Simulation summary

With r2SCAN meta-GGA, we obtain for Pb-doped 3C-SiC (F-43m) with 3.12% of the C sites substituted (1.5×10²¹ cm⁻³) (periodic array of neutral dopants, at the undoped r2SCAN lattice, no spin-orbit coupling) (remark: not checked against measurements; the valence band edge is ill-defined) a calculated mean Pb p-like gap-state energy above the VB edge of 0.88 eV, a calculated onset of the Pb p impurity band in the band gap, measured from the valence band top of 0.49 eV, a calculated upper bound of the Pb p-derived gap state, referenced to the valence band edge of 1.17 eV, an occupancy of the Pb p level in the band gap of 100 % and a Pb character of the Pb p-like in-gap state of 31 %.